Q: What does GGA-PBEsol give for diffusion of the Sn_{Al}-V_{Al} complex in Al (path: the lowest for long-range travel) (remark: this method missed its lab check)?
A: The migration volume (positive if pressure raises the barrier) is 3.8 Å^3, the minimum ∂Em/∂ε_biax over orientations, (111) plane, tensile strain positive is -29 meV/%, the strain derivative of the migration barrier for biaxial strain in the (111) plane (tensile positive), maximum over orientations is -15 meV/%, the minimum strain derivative of the migration barrier over orientations, uniaxial stress along [100] (tensile strain positive) is -46 meV/% and the maximum strain derivative of the migration barrier over orientations, uniaxial stress along [100] (tensile strain positive) is 22 meV/%.

Task: estimate the HSE result for diffusion of the N_{O}-V_{O} complex in ZnO (path: the lowest for long-range travel within one plane, charge +1) (remark: a rival form or path lies close; not checked against measurements).
Answer: migration volume (positive if pressure raises the barrier) 0.7 Å^3, rate of change of the diffusion barrier with equibiaxial tensile strain in the (001) plane -11 meV/% and strain derivative of the migration barrier for uniaxial stress along [100] (tensile strain positive) -3 meV/%

Q: What does GGA-PBEsol give for interstitial F diffusion in Ge (path: the lowest for long-range travel, charge -1) (remark: the same calculation in r2SCAN missed its lab check)?
A: The migration volume (positive if pressure raises the barrier) is 2.8 Å^3, the rate of change of the diffusion barrier with equibiaxial tensile strain in the (001) plane is -14 meV/%, the minimum strain derivative of the migration barrier over orientations, uniaxial stress along [110] (tensile strain positive) is -36 meV/% and the maximum strain derivative of the migration barrier over orientations, uniaxial stress along [110] (tensile strain positive) is 23 meV/%.

Q: What does HSE give for diffusion of the Se_{Si}-V_{Si} complex in 4H-SiC [P6₃mc, hexagonal] (path: the lowest for long-range travel within one plane, charge +1) (remark: a rival form or path lies close; not checked against measurements)?
A: The migration volume (positive if pressure raises the barrier) is 10.5 Å^3.

Task: estimate the r²SCAN result for diffusion of the Ga_{In}-V_{In} complex in InP (path: the lowest for long-range travel, charge -3) (remark: this method missed its lab check).
Answer: migration volume (positive if pressure raises the barrier) -0.3 Å^3, minimum ∂Em/∂ε_biax over orientations, (001) plane, tensile strain positive -49 meV/%, strain derivative of the migration barrier for biaxial strain in the (001) plane (tensile positive), maximum over orientations 101 meV/%, minimum strain derivative of the migration barrier over orientations, uniaxial stress along [110] (tensile strain positive) -25 meV/% and maximum strain derivative of the migration barrier over orientations, uniaxial stress along [110] (tensile strain positive) 60 meV/%

Task: estimate the HSE result for interstitial Br diffusion in C [Fd3̄m, cubic] (path: the lowest for long-range travel, charge +1) (remark: the same calculation in r2SCAN missed its lab check).
Answer: migration volume (positive if pressure raises the barrier) 0.2 Å^3, minimum ∂Em/∂ε_biax over orientations, (001) plane, tensile strain positive -40 meV/%, strain derivative of the migration barrier for biaxial strain in the (001) plane (tensile positive), maximum over orientations 2 meV/%, minimum strain derivative of the migration barrier over orientations, uniaxial stress along [110] (tensile strain positive) -290 meV/% and maximum strain derivative of the migration barrier over orientations, uniaxial stress along [110] (tensile strain positive) 292 meV/%

Q: What does r²SCAN give for B migration by the interstitial mechanism in zinc-blende AlAs [F-43m] (path: the lowest for long-range travel, charge +1) (remark: a rival form or path lies close; not checked against measurements)?
A: The migration volume (positive if pressure raises the barrier) is -10.3 Å^3, the minimum ∂Em/∂ε_biax over orientations, (001) plane, tensile strain positive is 36 meV/%, the strain derivative of the migration barrier for biaxial strain in the (001) plane (tensile positive), maximum over orientations is 59 meV/%, the minimum strain derivative of the migration barrier over orientations, uniaxial stress along [110] (tensile strain positive) is 14 meV/% and the maximum strain derivative of the migration barrier over orientations, uniaxial stress along [110] (tensile strain positive) is 29 meV/%.

Task: estimate the GGA-PBEsol result for interstitial O diffusion in MnP-type NiSi (path: the lowest for long-range travel along one line) (remark: a rival form or path lies close; not checked against measurements).
Answer: migration volume (positive if pressure raises the barrier) -0.1 Å^3, rate of change of the diffusion barrier with equibiaxial tensile strain in the (001) plane -49 meV/% and strain derivative of the migration barrier for uniaxial stress along [100] (tensile strain positive) -73 meV/%

Q: What does GGA-PBEsol give for diffusion of the O_{C}-V_{C} complex in rock-salt TiC (path: the lowest for long-range travel) (remark: a rival form or path lies close; not checked against measurements)?
A: The migration volume (positive if pressure raises the barrier) is 5.0 Å^3, the minimum ∂Em/∂ε_biax over orientations, (001) plane, tensile strain positive is -184 meV/%, the strain derivative of the migration barrier for biaxial strain in the (001) plane (tensile positive), maximum over orientations is -95 meV/%, the minimum strain derivative of the migration barrier over orientations, uniaxial stress along [100] (tensile strain positive) is -80 meV/% and the maximum strain derivative of the migration barrier over orientations, uniaxial stress along [100] (tensile strain positive) is -8 meV/%.

Q: What does GGA-PBEsol give for diffusion of the Sn_{Mo}-V_{Mo} complex in Mo (path: the lowest for long-range travel) (remark: this method missed its lab check)?
A: The migration volume (positive if pressure raises the barrier) is 0.2 Å^3, the minimum ∂Em/∂ε_biax over orientations, (110) plane, tensile strain positive is -54 meV/%, the strain derivative of the migration barrier for biaxial strain in the (110) plane (tensile positive), maximum over orientations is 65 meV/%, the minimum strain derivative of the migration barrier over orientations, uniaxial stress along [100] (tensile strain positive) is -8 meV/% and the maximum strain derivative of the migration barrier over orientations, uniaxial stress along [100] (tensile strain positive) is 11 meV/%.

Q: What does HSE give for interstitial Pd diffusion in GaN (path: the lowest for long-range travel within one plane, charge +2) (remark: a change of spin could lower the barrier; a rival form or path lies close; not checked against measurements)?
A: The migration volume (positive if pressure raises the barrier) is 3.7 Å^3.

Task: estimate the r²SCAN result for diffusion of the W_{Ta}-V_{Ta} complex in body-centered cubic Ta (path: the lowest for long-range travel) (remark: the same calculation in PBEsol missed its lab check).
Answer: migration volume (positive if pressure raises the barrier) 0.8 Å^3, minimum ∂Em/∂ε_biax over orientations, (110) plane, tensile strain positive -15 meV/%, strain derivative of the migration barrier for biaxial strain in the (110) plane (tensile positive), maximum over orientations -4 meV/% and strain derivative of the migration barrier for uniaxial stress along [100] (tensile strain positive) -2 meV/%

Q: What does r²SCAN give for diffusion of the N_{O}-V_{O} complex in MgO (path: the lowest for long-range travel, charge +1) (remark: a rival form or path lies close; not checked against measurements)?
A: The migration volume (positive if pressure raises the barrier) is 3.4 Å^3, the minimum ∂Em/∂ε_biax over orientations, (001) plane, tensile strain positive is -111 meV/%, the strain derivative of the migration barrier for biaxial strain in the (001) plane (tensile positive), maximum over orientations is -18 meV/%, the minimum strain derivative of the migration barrier over orientations, uniaxial stress along [110] (tensile strain positive) is -188 meV/% and the maximum strain derivative of the migration barrier over orientations, uniaxial stress along [110] (tensile strain positive) is 83 meV/%.

Task: estimate the r²SCAN result for diffusion of the Sc_{Al}-V_{Al} complex in alpha-Al₂O₃ (path: the lowest for long-range travel, charge -3) (remark: a rival form or path lies close; not checked against measurements).
Answer: migration volume (positive if pressure raises the barrier) 4.9 Å^3, rate of change of the diffusion barrier with equibiaxial tensile strain in the (001) plane -93 meV/%, minimum strain derivative of the migration barrier over orientations, uniaxial stress along [100] (tensile strain positive) -116 meV/% and maximum strain derivative of the migration barrier over orientations, uniaxial stress along [100] (tensile strain positive) 48 meV/%

Task: estimate the r²SCAN result for interstitial B diffusion in WC-type TaN (path: the lowest for long-range travel within one plane) (remark: a rival form or path lies close; not checked against measurements).
Answer: migration volume (positive if pressure raises the barrier) -2.9 Å^3, rate of change of the diffusion barrier with equibiaxial tensile strain in the (001) plane 144 meV/%, minimum strain derivative of the migration barrier over orientations, uniaxial stress along [100] (tensile strain positive) -51 meV/% and maximum strain derivative of the migration barrier over orientations, uniaxial stress along [100] (tensile strain positive) 241 meV/%

Task: estimate the r²SCAN result for W migration by the vacancy mechanism in α-Ti [P63/mmc] (path: the lowest for long-range travel within one plane, on Ti's site, paired with a vacancy of Ti) (remark: a rival form or path lies close; the same calculation in PBEsol missed its lab check).
Answer: migration volume (positive if pressure raises the barrier) -2.0 Å^3, rate of change of the diffusion barrier with equibiaxial tensile strain in the (001) plane -32 meV/%, minimum strain derivative of the migration barrier over orientations, uniaxial stress along [100] (tensile strain positive) -66 meV/% and maximum strain derivative of the migration barrier over orientations, uniaxial stress along [100] (tensile strain positive) 60 meV/%

Task: estimate the GGA-PBEsol result for interstitial O diffusion in Cu (path: the lowest for long-range travel) (remark: this method missed its lab check).
Answer: migration volume (positive if pressure raises the barrier) 1.7 Å^3, minimum ∂Em/∂ε_biax over orientations, (111) plane, tensile strain positive -128 meV/%, strain derivative of the migration barrier for biaxial strain in the (111) plane (tensile positive), maximum over orientations 13 meV/% and strain derivative of the migration barrier for uniaxial stress along [100] (tensile strain positive) -3 meV/%

Q: What does RPBE give for diffusion of the Cr_{Rh}-V_{Rh} complex in Rh (path: the lowest for long-range travel) (remark: the same calculation in PBEsol missed its lab check)?
A: The migration volume (positive if pressure raises the barrier) is 2.1 Å^3, the minimum ∂Em/∂ε_biax over orientations, (111) plane, tensile strain positive is -68 meV/%, the strain derivative of the migration barrier for biaxial strain in the (111) plane (tensile positive), maximum over orientations is -20 meV/%, the minimum strain derivative of the migration barrier over orientations, uniaxial stress along [100] (tensile strain positive) is -84 meV/% and the maximum strain derivative of the migration barrier over orientations, uniaxial stress along [100] (tensile strain positive) is 23 meV/%.

Task: estimate the r²SCAN result for interstitial P diffusion in zircon (ZrSiO₄) (path: the lowest for long-range travel along one line, charge -1) (remark: a rival form or path lies close; not checked against measurements).
Answer: migration volume (positive if pressure raises the barrier) -1.1 Å^3, rate of change of the diffusion barrier with equibiaxial tensile strain in the (001) plane -29 meV/%, minimum strain derivative of the migration barrier over orientations, uniaxial stress along [100] (tensile strain positive) -59 meV/% and maximum strain derivative of the migration barrier over orientations, uniaxial stress along [100] (tensile strain positive) 31 meV/%

Q: What does GGA-PBEsol give for interstitial Zn diffusion in ordered Hf₀.₅Zr₀.₅O₂ [Pc, monoclinic] (an ordered alloy, path: the lowest for long-range travel along one line, charge 0) (remark: a rival form or path lies close; not checked against measurements)?
A: The migration volume (positive if pressure raises the barrier) is 3.6 Å^3, the rate of change of the diffusion barrier with equibiaxial tensile strain in the (001) plane is -143 meV/% and the strain derivative of the migration barrier for uniaxial stress along [100] (tensile strain positive) is -103 meV/%.

Task: estimate the HSE result for interstitial N diffusion in InGaZnO₄ [P2/m, monoclinic] (with its cations ordered, path: the lowest for long-range travel along one line, charge -1) (remark: a rival form or path lies close; not checked against measurements).
Answer: migration volume (positive if pressure raises the barrier) -0.1 Å^3, rate of change of the diffusion barrier with equibiaxial tensile strain in the (001) plane 86 meV/% and strain derivative of the migration barrier for uniaxial stress along [100] (tensile strain positive) 21 meV/%

Q: What does r²SCAN give for diffusion of the W_{Nb}-V_{Nb} complex in Nb (path: the lowest for long-range travel) (remark: a rival form or path lies close; an unconfirmed saddle; the same calculation in PBEsol missed its lab check)?
A: The migration volume (positive if pressure raises the barrier) is -0.5 Å^3, the minimum ∂Em/∂ε_biax over orientations, (110) plane, tensile strain positive is -66 meV/%, the strain derivative of the migration barrier for biaxial strain in the (110) plane (tensile positive), maximum over orientations is 71 meV/% and the strain derivative of the migration barrier for uniaxial stress along [100] (tensile strain positive) is 2 meV/%.

Q: What does HSE give for diffusion of the Ti_{Hf}-V_{Hf} complex in polar orthorhombic HfO₂ [Pca2₁, orthorhombic] (path: the lowest for long-range travel along one line, charge -4) (remark: a rival form or path lies close; not checked against measurements)?
A: The migration volume (positive if pressure raises the barrier) is -3.4 Å^3, the rate of change of the diffusion barrier with equibiaxial tensile strain in the (001) plane is 104 meV/% and the strain derivative of the migration barrier for uniaxial stress along [100] (tensile strain positive) is 13 meV/%.

Q: What does GGA-PBEsol give for interstitial In diffusion in m-ZrO₂ (path: the lowest for long-range travel within one plane, charge +1) (remark: a rival form or path lies close; not checked against measurements)?
A: The migration volume (positive if pressure raises the barrier) is 4.7 Å^3, the rate of change of the diffusion barrier with equibiaxial tensile strain in the (001) plane is 39 meV/% and the strain derivative of the migration barrier for uniaxial stress along [100] (tensile strain positive) is 47 meV/%.

Q: What does r²SCAN give for interstitial B diffusion in Ru (path: the lowest for long-range travel along one line) (remark: the same calculation in PBEsol missed its lab check)?
A: The migration volume (positive if pressure raises the barrier) is 2.0 Å^3, the rate of change of the diffusion barrier with equibiaxial tensile strain in the (001) plane is -299 meV/% and the strain derivative of the migration barrier for uniaxial stress along [100] (tensile strain positive) is -110 meV/%.

Task: estimate the RPBE result for diffusion of the Mo_{Co}-V_{Co} complex in hcp Co (path: the lowest for long-range travel) (remark: a rival form or path lies close; this method missed its lab check).
Answer: migration volume (positive if pressure raises the barrier) 2.5 Å^3, rate of change of the diffusion barrier with equibiaxial tensile strain in the (001) plane -31 meV/%, minimum strain derivative of the migration barrier over orientations, uniaxial stress along [100] (tensile strain positive) -42 meV/% and maximum strain derivative of the migration barrier over orientations, uniaxial stress along [100] (tensile strain positive) 47 meV/%

Q: What does r²SCAN give for Mo migration by the vacancy mechanism in fcc Ir [Fm-3m] (path: the lowest for long-range travel, on Ir's site, paired with a vacancy of Ir) (remark: a rival form or path lies close; the same calculation in PBEsol missed its lab check)?
A: The migration volume (positive if pressure raises the barrier) is 3.3 Å^3, the minimum ∂Em/∂ε_biax over orientations, (111) plane, tensile strain positive is -116 meV/%, the strain derivative of the migration barrier for biaxial strain in the (111) plane (tensile positive), maximum over orientations is -114 meV/%, the minimum strain derivative of the migration barrier over orientations, uniaxial stress along [100] (tensile strain positive) is -167 meV/% and the maximum strain derivative of the migration barrier over orientations, uniaxial stress along [100] (tensile strain positive) is 33 meV/%.

Task: estimate the GGA-PBEsol result for diffusion of the Pd_{Au}-V_{Au} complex in Au (path: the lowest for long-range travel) (remark: a rival form or path lies close; this method missed its lab check).
Answer: migration volume (positive if pressure raises the barrier) 3.0 Å^3, minimum ∂Em/∂ε_biax over orientations, (111) plane, tensile strain positive -21 meV/%, strain derivative of the migration barrier for biaxial strain in the (111) plane (tensile positive), maximum over orientations -20 meV/%, minimum strain derivative of the migration barrier over orientations, uniaxial stress along [100] (tensile strain positive) -62 meV/% and maximum strain derivative of the migration barrier over orientations, uniaxial stress along [100] (tensile strain positive) 27 meV/%

Task: estimate the GGA-PBEsol result for interstitial Sb diffusion in zinc-blende Si₀.₅Ge₀.₅ (an ordered alloy, path: the lowest for long-range travel within one plane, charge -1) (remark: a rival form or path lies close; not checked against measurements).
Answer: migration volume (positive if pressure raises the barrier) 2.9 Å^3, minimum ∂Em/∂ε_biax over orientations, (001) plane, tensile strain positive -128 meV/%, strain derivative of the migration barrier for biaxial strain in the (001) plane (tensile positive), maximum over orientations 89 meV/%, minimum strain derivative of the migration barrier over orientations, uniaxial stress along [110] (tensile strain positive) -92 meV/% and maximum strain derivative of the migration barrier over orientations, uniaxial stress along [110] (tensile strain positive) 51 meV/%

Q: What does HSE give for interstitial H diffusion in cubic CaF₂ (path: the lowest for long-range travel, charge -1) (remark: a rival form or path lies close; not checked against measurements)?
A: The migration volume (positive if pressure raises the barrier) is 5.0 Å^3, the minimum ∂Em/∂ε_biax over orientations, (001) plane, tensile strain positive is -65 meV/%, the strain derivative of the migration barrier for biaxial strain in the (001) plane (tensile positive), maximum over orientations is -25 meV/%, the minimum strain derivative of the migration barrier over orientations, uniaxial stress along [110] (tensile strain positive) is -21 meV/% and the maximum strain derivative of the migration barrier over orientations, uniaxial stress along [110] (tensile strain positive) is -1 meV/%.

Q: What does HSE give for interstitial Ru diffusion in AlN (path: the lowest for long-range travel within one plane, charge +2) (remark: a rival form or path lies close; not checked against measurements)?
A: The migration volume (positive if pressure raises the barrier) is 6.3 Å^3, the rate of change of the diffusion barrier with equibiaxial tensile strain in the (001) plane is 21 meV/%, the minimum strain derivative of the migration barrier over orientations, uniaxial stress along [100] (tensile strain positive) is -14 meV/% and the maximum strain derivative of the migration barrier over orientations, uniaxial stress along [100] (tensile strain positive) is 34 meV/%.

Task: estimate the HSE result for interstitial S diffusion in Si (path: the lowest for long-range travel, charge 0) (remark: the same calculation in r2SCAN missed its lab check).
Answer: migration volume (positive if pressure raises the barrier) -0.7 Å^3, minimum ∂Em/∂ε_biax over orientations, (001) plane, tensile strain positive -97 meV/%, strain derivative of the migration barrier for biaxial strain in the (001) plane (tensile positive), maximum over orientations 210 meV/%, minimum strain derivative of the migration barrier over orientations, uniaxial stress along [110] (tensile strain positive) -49 meV/% and maximum strain derivative of the migration barrier over orientations, uniaxial stress along [110] (tensile strain positive) 133 meV/%